- Pt3S2Se2Te2 in P3m1, neutral Pt-on-Te antisite (site 2 of 2), 36-atom cell: r²SCAN+rVV10 average outward movement of the atoms coordinating the defect site -0.135 Å, maximum host-atom displacement 0.253 Å
- As1 Mn2 P1 in Pmn21, orthorhombic: DFT-LDA calculated band gap 0.00 eV